| formula | symmetry | theory | result |
|---|---|---|---|
| CaMg15Ta8N24 | P1, triclinic | r2SCANh | theoretical band gap with spin-orbit coupling 4.09 eV; density 5.69 g/cm³; energy above competing phases 64 meV/atom |
| LaGd15Bi16O48 | R3, rhombohedral | HSE06 | theoretical band gap with spin-orbit coupling 3.68 eV |
| TlSr8Cu15O16 | C2/m, monoclinic | HSEsol | theoretical band gap with spin-orbit coupling 2.09 eV; density 6.01 g/cm³; energy above competing phases 41 meV/atom |
| Cd8Be8O15S | C2, monoclinic | r2SCANh | theoretical band gap with spin-orbit coupling 2.31 eV; density 6.03 g/cm³; energy above competing phases 180 meV/atom |
| Ag8Hf4SbO4(PO4)7 | P1, triclinic | r2SCANh | theoretical band gap with spin-orbit coupling 2.92 eV; density 5.34 g/cm³; energy above competing phases 64 meV/atom |
| MgCd7O8 | Cm, monoclinic | HSE06 | theoretical band gap with spin-orbit coupling 1.44 eV; density 6.21 g/cm³; energy above competing phases 35 meV/atom |
| BaSr7Al12O24Se2 | R3m | HSE06 | theoretical band gap with spin-orbit coupling 3.94 eV; density 3.29 g/cm³; energy above competing phases 0 meV/atom |
| Be8Ge8As3P12N | C2, monoclinic | r2SCANh | theoretical band gap with spin-orbit coupling 1.43 eV; density 3.82 g/cm³; energy above competing phases 82 meV/atom |